Calculated properties

formula  symmetry  system  method  c44 [GPa]  ν (Hill average)  longitudinal sound velocity v_l (polycrystalline) [km s⁻¹]  polycrystalline transverse sound velocity [km s⁻¹]  Debye temperature from elastic constants [K]
InGaAs2 (indium gallium arsenide)  P3m1, No. 156  in the InGaSb2 lattice  DFT-PBEsol  21.22  0.040  3.306  2.289  234.5
TiWC  P3m1  -  PET-OMAD-S (machine-learned potential)  81.08  0.306  5.782  3.059  441.2